We ran LDA on Ru2AlGa (P4/mmm) and found that its density of electronic states g(E) within roughly 0.4 eV on either side of the Fermi level is 0.770 states/eV per atom and its mixing enthalpy with respect to Pm-3m RuAl and Pm-3m RuGa is -4.919 meV per atom.
We ran HSE06 on rhombohedral Ge3Pb2Sn3 (R3m) and found that its density of electronic states g(E) within roughly 0.4 eV on either side of the Fermi level is 0.091 states/eV per atom.
When tetragonal Au3Ta4ZnZr4 (I4mm) is calculated with SOGGA, the density of electronic states g(E) within roughly 0.4 eV on either side of the Fermi level is 0.821 states/eV per atom.
When ScTiSi (P4/nmm) is calculated with optB86b-vdW, the density of electronic states g(E) within roughly 0.4 eV on either side of the Fermi level is 0.922 states/eV per atom.
When tetragonal Ba5In (P4/mmm) is calculated with HSE06, the density of electronic states g(E) within roughly 0.4 eV on either side of the Fermi level is 1.226 states/eV per atom and the highest Gamma-point phonon wavenumber of the calculated cell is 91.20 cm^-1.
When TaNb2Mo2Rh (I4mm) (at 12 GPa) is calculated with N12, the density of electronic states g(E) within roughly 0.4 eV on either side of the Fermi level is 0.683 states/eV per atom.
We ran r²SCAN+D3(BJ) on orthorhombic Ag2Al3Pd2 (Imm2) and found that its density of electronic states g(E) within roughly 0.4 eV on either side of the Fermi level is 0.293 states/eV per atom.
We ran LDA on orthorhombic GaMn4Si4Zn3 (Amm2) (at the lattice parameters of Mn4Zn3GaGe4) and found that its density of electronic states g(E) within roughly 0.4 eV on either side of the Fermi level is 0.502 states/eV per atom, its near-E_F spin polarization is -25.58 % and its maximum site-projected spin moment is 2.385 Bohr magnetons.
We ran LDA on orthorhombic Al3CoFe5Si3 (Imm2) and found that its density of electronic states g(E) within roughly 0.4 eV on either side of the Fermi level is 0.657 states/eV per atom.
When orthorhombic As3Li2Ni4P (Amm2) is calculated with PBEsol, the density of electronic states g(E) within roughly 0.4 eV on either side of the Fermi level is 0.553 states/eV per atom, the G_Hill is 22.83 GPa, the aggregate Young's modulus Y (VRH) is 63.60 GPa, the highest Gamma-point phonon wavenumber of the calculated cell is 379.7 cm^-1, the mixing enthalpy with respect to I4/mmm LiNi2P2 and I4/mmm LiNi2As2 is 6.079 meV per atom and the Hill-averaged Poisson ratio is 0.393.
We ran SCAN+rVV10 on Ti4MoWAl6 (C2/m) and found that its density of electronic states g(E) within roughly 0.4 eV on either side of the Fermi level is 0.586 states/eV per atom.
When monoclinic Al2GaV3Zn6 (C2/m) ((001) in-plane biaxial strain of -2.25%, no out-of-plane cell relaxation) is calculated with PBEsol, the density of electronic states g(E) within roughly 0.4 eV on either side of the Fermi level is 0.374 states/eV per atom, the strain energy per atom is 15.28 meV per atom and the ⟨σ_∥⟩ (tension positive) is -8.587 GPa.